Ni2CaSi2 [No. 139] by PBE -> DOS within ~0.2 eV of EF 0.595 states/eV per atom
BeTiB [P-6m2], (11-20) surface, 9.8 Å film by PBEsol -> DOS within ~0.2 eV of EF 0.585 states/eV per atom
Mo2WNb [No. 35] by LDA -> DOS within ~0.2 eV of EF 0.485 states/eV per atom, average electron speed at the Fermi level 6.921 10⁵ m/s
ZrSiTe [No. 129], (100) face, film thickness 9.2 Å by PBEsol -> electron work function 4.43 eV
ordered Ga0.5Al0.5P [No. 115], (100) face, film thickness 9.6 Å by LDA -> surface formation energy 1.05 J/m²
SnZnBr6, Al_Sn center in a sheet, 1 out of 4 by HSEsol -> E_vac − E_VBM 7.96 eV
ZnMg5S2Se3Te [No. 6] by MACE-MPA-0 (machine-learned potential) -> enthalpy of formation -1.12 eV/atom
B2 GaNi, Mn_Ni center, 1 out of 16 by PBE -> substitutional energy 0.66 eV